Computed values

- Ca2AgCuF8 in P-1: r2SCAN effective density of valence states at 300 K 8.2e+20 per cm³, distance to the next valence band of its spin 0.05 eV, distance to the valence top of the other spin 0.22 eV
- La4B4Cl5 in #12: r2SCAN reflectance (450 nm) 22 %, reflectance (550 nm) 30 %, reflectance (633 nm) 21 %, reflectance (650 nm) 21 %
- C30H28CuN8O6S2 in P-1: r²SCAN+rVV10 bulk modulus 12 GPa
- Li3FeN2 in #72: r2SCAN mean electron mass 4.70 electron masses